Simulation summary

A neutral La vacancy (next to 2 Al, 2 Bi and 8 La) in La6AlBi (P4/mmm) (32-atom cell, from the pure elements) was studied in hybrid DFT (HSE06) (remark: doubtful: it includes the strain energy of another functional's geometry), where its formation energy equals 0.8 eV.

A neutral C interstitial in Ti6CO2 (Pnnm) (36-atom cell, from the pure elements) was studied in hybrid DFT (HSE06) (remark: doubtful: it includes the strain energy of another functional's geometry), where its formation energy equals -1.7 eV.

Within DFT (PBEsol), the neutral V_Sr defect in orthorhombic SrIr2B2 (Fddd, #70) (30-atom cell, from the pure elements) is found to have a formation energy of 3.5 eV.

The neutral Sn_Sc defect in trigonal Sc6Sn2O (P-3m1, #164) (27-atom cell, from the pure elements) was studied in hybrid DFT (HSE06) (remark: doubtful: it includes the strain energy of another functional's geometry), where its formation energy equals 0.6 eV.

The neutral Zn_Mg defect in orthorhombic MgZn2Te3 (Cmc21, #36) (24-atom cell, from the pure elements) was studied in SevenNet-l3i5 (machine-learned potential), where its formation energy equals 0.8 eV.

A neutral Sr vacancy (next to 12 Rh and 4 Sr) in Sr3CaRh8 (Cm) (36-atom cell, from the pure elements) was studied in r²SCAN+D3(BJ) (remark: doubtful: it includes the strain energy of another functional's geometry), where its formation energy equals 3.1 eV.

Within DFT (PBEsol), the neutral Nb_Cr defect in rhombohedral Nb2Cr3Al (R-3m, #166) (24-atom cell, from the pure elements) is found to have a formation energy of 0.7 eV.

Within DFT (r2SCAN), the neutral V_Sr defect in monoclinic LiSr2Fe2N3 (C2/c, #15) (32-atom cell, from the pure elements) is found to have a formation energy of 3.3 eV.